Simulation summary

formula & space group & system & theory & surface energy σ [J m⁻²] \\
\hline
Ba2CaUO6 & P21/c & (001) surface & r2SCAN & 0.92 \\
(0 0 1) orthorhombic Cd$_5$Ag$_5$Sr$_2$ surface & Pmmm & - & r2SCAN & 0.70 \\
(0 0 1) tetragonal Al$_3$La$_4$O$_{10}$ surface & I4/mmm & - & r2SCAN+rVV10 & 1.13 \\
HoTi2Ga4 & I4/mmm & (112) surface & r2SCAN & 1.47 \\
(1 1 0) orthorhombic HfSc$_3$O$_4$ surface & Cmmm & - & r2SCAN & 0.72 \\
(11$\bar{2}$4) hexagonal CrVB$_4$ surface & P6/mmm & - & r2SCAN & 2.46 \\
RbClO4 & Pnma & (211) surface & r2SCAN+rVV10 & 0.25 \\
NbWMo & Fmm2 & (115) surface & r2SCAN & 3.17 \\
(1 1 $\bar{2}$) monoclinic NiNb$_2$Si$_2$ surface & C2/m & spin-restricted & r2SCAN & 2.43 \\
Ti2NbSn & Cmcm & (001) surface & PBEsol & 1.92 \\
Sc5Ge4 & Pnma & (100) surface & PBEsol & 1.38 \\
(1 0 1) tetragonal In$_5$CuTe$_8$ surface & P$\bar{4}$ & - & r2SCAN+rVV10 & 0.48 \\
SrCu2Si2 & I4/mmm & (112) surface & r2SCAN & 1.04 \\
Nb3Mo3AlSn & R3 & (3-2-12) surface & r2SCAN+rVV10 & 2.76 \\
orthorhombic GeH$_3$Cl (chlorogermane) & Cmc2$_1$ & (1 0 0) face & r2SCAN+rVV10 & 0.09 \\
MgAg2Cd & Fm-3m & (311) surface & r2SCAN & 1.04 \\